Within RPBE against the same structure, ScOs2 (space group Fd-3m) (compare: structure) is found to have a relative energy ΔE_RPBE with respect to the trial's reported lower-energy structure of 69 meV atom⁻¹.
α-quartz GeO₂ (compare: structure) was studied in RPBE against the same structure, where its relative energy ΔE_RPBE with respect to the trial's reported lower-energy structure equals -83 meV atom⁻¹.